Computed values

Calculations on CoTi(010) (Pnma, #62) (film thickness 10.2 Å) with DFT (r2SCAN) yield a mean density of states in a window of roughly ±0.2 eV centred on E$_{F}$ of 0.721 states/eV per atom.

Calculations on the (100) surface of TiVN (P4/nmm) (4.5 Å film) with DFT (r2SCAN) yield a mean density of states in a window of roughly ±0.2 eV centred on E$_{F}$ of 0.582 states/eV per atom.

Calculations on orthorhombic perovskite NbO$_{3}$Sr(001) (film thickness 8.5 Å) with r²SCAN+D3(BJ)-ATM yield a mean density of states in a window of roughly ±0.2 eV centred on E$_{F}$ of 0.405 states/eV per atom.

Calculations on NiAg2Al5 (R3m) with DFT-PBEsol yield a mean density of states in a window of roughly ±0.2 eV centred on E$_{F}$ of 0.432 states/eV per atom, a Voigt–Reuss–Hill shear modulus of 40.86 GPa, an E$_{VRH}$ of 108.4 GPa, an elastic constant C$_{11}$ of 155.4 GPa, an elastic constant C$_{12}$ of 79.30 GPa and an elastic constant C$_{13}$ of 75.22 GPa.